Computed values

## TiAg2Al (Fm-3m), in the unit cell of TiCu2Al
HISS results
theoretical band-gap energy: 0.00 eV

## HfV2N (P4/nmm)
DFT-HSE06 results
theoretical band-gap energy: 0.00 eV